BaMoSe3 (Pm-3m)
functional: r2SCAN meta-GGA
formation energy: -1.02 eV/atom

FeRuPt4Ni4 (P4mm)
functional: DFT-LDA
magnetic moment: 0.56 μB/atom

Ca2CrRh3 (R-3m)
functional: SevenNet-0 (machine-learned potential)
formation energy: -0.30 eV/atom

CH4P2O (P-421m), at 3 GPa
functional: r²SCAN+D3(BJ)
hole mass (harmonic mean over directions): 1.035 m_e